Calculated properties

With r2SCAN+SOC, we obtain for Ni8Zn2In (C2/m) a MCA constant of 0.032 MJ/m³ and an E_MAE of 0.0032 meV per magnetic atom.
With r2SCAN meta-GGA, we obtain for the 193Ir Mössbauer resonance in Ba6IrAg2Au (P21/c) a nuclear quadrupole splitting of Ir of 0.28 mm/s, an iridium electric field gradient (V_zz) of 1.65 ×10²¹ V/m² and an asymmetry parameter η of the Ir EFG tensor of 0.80.
With r2SCAN meta-GGA, we obtain for the 197Au Mössbauer resonance in ZnAuF6 (R-3) a nuclear quadrupole splitting of Au of -2.43 mm/s, a gold electric field gradient (V_zz) of -22.9 ×10²¹ V/m² and an asymmetry parameter η of the Au EFG tensor of 0.04.
Calculations on a magnesium antisite on the germanium site in magnesium metagermanate (Pbca) (8c site at fractional coordinates (0.19, 0.03, 0.84), growth optimized for forming this defect) with r2SCAN with HSE06 band edges yield a defect formation energy of the +2 charge state for E_F at the valence band edge of 3.26 eV, a defect formation energy of the +1 charge state for E_F at the valence band edge of 3.81 eV, a defect formation energy of the -1 charge state for E_F at the valence band edge of 5.94 eV and a defect formation energy of the -2 charge state for E_F at the valence band edge of 8.75 eV.
With r2SCAN with HSE06 band edges, we obtain for tungsten substituting for tantalum in cubic double perovskite barium yttrium tantalate (remark: further charges may be stable; The perfect crystal gains by a distortion that a defect or a carrier set off in another calculation, so it is probably unstable at 0 K, and these numbers are for the undistorted form) an ε(0/1+) − E_v of 3.99 eV, an E_c − ε(0/1+) of 0.97 eV, an ε(1-/0) − E_v of 4.33 eV, an E_c − ε(1-/0) of 0.63 eV, an ε(2-/1-) − E_v of 4.74 eV and an E_c − ε(2-/1-) of 0.22 eV.
Calculations on Na2LaCeSn2 (P-6m2) with r2SCAN meta-GGA yield a (ρλ)_max (worst transport axis) of 186 ×10⁻¹⁶ Ω m².
Calculations on Zr3IrCu2Al3 (P-62m) with r2SCAN meta-GGA yield an Ir NQCC (absolute value) of 267 MHz and an Ir NQR frequency ν_NQR (highest line) of 133 MHz.
Calculations on Ho2UN4 (Pbam) with r2SCAN meta-GGA (remark: 4f levels left out) yield a heat of formation with spin-orbit effects included of -1.902 eV per atom.
With r2SCAN+SOC, we obtain for Mn2VTe4 (C2/m) a MCA constant of 0.98 MJ/m³, an E_MAE of 0.37 meV per magnetic atom, a magnetocrystalline anisotropy field μ₀H_A of 3.4 T, a κ (magnetic hardness) of 1.55 and a theoretical (BH)_max of 103 kJ/m³.
Calculations on holes in La2YScS6 (P21/c) with r2SCAN+SOC yield a maximum power factor per unit relaxation time (PF/τ) at 900 K of 23 ×10¹⁰ W/(m K² s).
Calculations on La12YMg3 (P4/mmm) with r2SCAN meta-GGA yield an asymmetry parameter η of the Y EFG tensor of 0.00.
With r2SCAN+rVV10 with HSE06 band edges, we obtain for molybdenum substituting for vanadium in AgVO3·H2O (Pnma) (at the allowed chemical potentials that minimize its formation energy) a defect formation energy of the +1 charge state for E_F at the valence band edge of -1.14 eV, a defect formation energy of the 0 charge state for E_F at the valence band edge of 1.21 eV and a defect formation energy of the -1 charge state for E_F at the valence band edge of 3.93 eV.
Calculations on 2H delafossite YCuO2 with GW (G0W0@r2SCAN) yield a calculated band-gap energy of 4.23 eV. Experiment gives YCuO2 (phase not stated) an optical gap of 3.5 eV.
Calculations on FePt4CuGa2 (P4/mmm) with r2SCAN+SOC yield a m_L(Fe) with spins along the c direction of 0.019 Bohr magnetons, an orbital magnetic moment of iron with spins along the a axis of 0.053 Bohr magnetons and an orbital magnetic moment of platinum with spins along the a axis of 0.025 Bohr magnetons.
With r2SCAN meta-GGA, we obtain for the 193Ir Mössbauer spectrum of IrB (Cmcm) a nuclear quadrupole splitting of Ir of 6.38 mm/s, an iridium electric field gradient (V_zz) of 41.3 ×10²¹ V/m² and an asymmetry parameter η of the Ir EFG tensor of 0.06.
Calculations on Fe6BC (Pmc21) with r2SCAN+SOC yield a m_L(C) with spins along the c direction of -0.002 Bohr magnetons and a m_orb(C) for M ∥ b of -0.003 Bohr magnetons.